Compound & Symmetry & Functional & Strain at the best match to GaN(0001) that keeps its symmetry [%] & Smallest cell that fits GaN(0001) within 2% [Å²] & Strain at the best simple match to GaN(0001) that keeps its symmetry [%] & Strain at the best simple match to GaN(0001) [%] \\
\hline
Cd$_4$OS$_3$ & P$\bar{4}$3m, No. 215 & r2SCAN & 20.6 & 167 & 20.6 & 12.3 \\
Sr$_2$Hf$_7$O$_{16}$ & R$\bar{3}$, No. 148 & r2SCAN & 0.1 & 35 & 0.1 & 0.1 \\